DFT results

C10H8Cl2CuI2N2 in P-1, +0.5% uniaxial strain along [100]
functional: optB88-vdW
magnetization M: 0.04 Bohr magnetons per atom